First-principles data

With r²SCAN+rVV10, we obtain for a C atom (in C5HF6O2; bonded to O and 2 C; one of 2 alike) of reacted hexafluoroacetylacetone (enol) (split into C5HF6O2 (on Zn) and H (on O)) on hydroxylated w-ZnO(10-10), 3.0 OH_t + 3.0 OH_b + 3.0 H<sub>2</sub>O per nm² (coverage 0.75 per nm²) (remark: other products may be lower) a bond distance R(C–O) of 1.26 angstrom, a min. C-C bond distance of 1.39 angstrom, a length of the longest carbon–carbon bond of 1.54 angstrom and a vertical distance above the highest heavy atom of the adsorbate-free surface of 1.4 angstrom.

Calculations on a C atom (in C5O5W; bonded to O and W; one of 3 alike) of the adsorbed product of the step W(CO)6 → W(CO)5* + CO* on bare Ru(0001) (coverage 0.99 per nm²) with r²SCAN+rVV10 (remark: the product may have lower forms) yield a bond distance R(C–O) of 1.14 angstrom, a bond distance R(C–W) of 2.02 angstrom and a vertical distance above the highest heavy atom of the adsorbate-free surface of 4.0 angstrom.

With r²SCAN+rVV10, we obtain for a C atom (in a molecule with no bond to the surface; bonded to O and W; one of 6 alike) of intact adsorbed W(CO)6 on amorphous Al2O3 with 7.2 OH per nm² (coverage 0.90 per nm²) (remark: one small patch, and a learned potential made the glass; the surface is metastable, as it has a lower form; a bond of the surface opens) a bond distance R(C–O) of 1.14 angstrom, a bond distance R(C–W) of 2.05 angstrom and a vertical distance above the highest heavy atom of the adsorbate-free surface of 1.8 angstrom.